First-principles data

* Pb2Se3S in Fmm2: HSE06 (remark: doubtful: it includes the strain energy of another functional's geometry) alloy formation enthalpy from the I4/mcm parent compounds PbSe2 and PbS2 12.69 meV/atom